Computed values

PBEsol gives a (001) slab of Ti6TaCo5 [Immm] (12.6 Å thick film) a total magnetic moment per atom of 0.00 Bohr magnetons per atom.